[r²SCAN+rVV10] RbBSe3 (P21/c): elastic shear modulus = 11 GPa, Young's modulus (Y) = 27 GPa
[r²SCAN+rVV10] SrLu2PtO5 (P4212): atomic volume = 12.9 Å^3/atom
[DFT-r2SCAN] cubic carbon nitride, no spin: theoretical energy band gap = 3.40 eV
[DFT-r2SCAN] jadeite (NaAlSi2O6) (C2/c): bulk modulus B_0 = 139 GPa; vs experiment: bulk modulus = 126 GPa (jadeite, adiabatic)